LDA run on tetragonal aluminum nitride (AlN) (P42/mnm, tetragonal), (110) surface plane, film thickness 13.1 Å finished: computed band-gap energy = 2.38 eV; vs measured: bulk AlN (P63mc): band gap 6.02 eV
PBEsol run on Sr2PbO4-type Cd2O4Sn, P atom occupying an O lattice site (5-fold site), site fraction 1/16 finished: energy of substitution = 4.65 eV
HSE06 run on hexagonal manganese molybdenum phosphide (MnMoP2) (P63/mmc, hexagonal), neutral Mn antisite on the P site, 32 atoms per supercell (remark: doubtful: the result may owe much to the strain of another method's geometry) finished: net μ_spin per cell = 19.87 μB
r²SCAN run on tetragonal ordered In0.5Al0.5S(100) (I4/mcm, tetragonal), film thickness 11.7 Å finished: ionization potential = 5.24 eV
HSE06 run on YbAl2Si2 (P-3m1), neutral Al vacancy, 30-atom cell, from the pure elements (remark: doubtful: it includes the strain energy of another functional's geometry) finished: E_f = 2.78 eV
r²SCAN run on Mg2Zn2STe3 (Pm) finished: lattice constant a = 7.015 Å, b lattice parameter = 4.310 Å, cell length c = 7.523 Å
HSE06 run on hexagonal strontium gold arsenide (SrAuAs) (P-6m2, hexagonal), (11-20) surface plane, film thickness 8.9 Å finished: electron affinity = 3.20 eV
HSE06 run on monoclinic tin germanide (SnGe11) (Cm, monoclinic), In atom occupying a Sn lattice site, site fraction 1/4 finished: DOS near EF (about ±0.4 eV) = 0.090 states/eV per atom
HISS run on tetragonal Br4Cs2I2Sn (I4/mmm, tetragonal) finished: CBM effective mass = 0.41 m_e
r2SCAN+D3(BJ)-ATM run on tetragonal intermetallic Ta5Rh(110) (P4/mmm, tetragonal), film thickness 6.9 Å finished: workfunction = 4.59 eV
HSE12s run on rhombohedral scandium hafnium phosphide (ScHfP2) (R-3m, rhombohedral), (11-20) surface plane, film thickness 12.9 Å (remark: doubtful: it includes the strain energy of another functional's geometry) finished: surface energy σ = 1.74 J m⁻²
r2SCAN+rVV10 run on tetragonal ordered Hf0.5Ti1.5CN (P4mm, tetragonal), Mn atom occupying a Ti lattice site (site 1 of 3), site fraction 1/12 finished: DOS near EF (about ±0.4 eV) = 0.278 states/eV per atom, degree of spin polarisation around EF = 8.39 %, net μ_spin per cell = 4.202 μB, largest atomic spin magnetic moment = 3.955 μB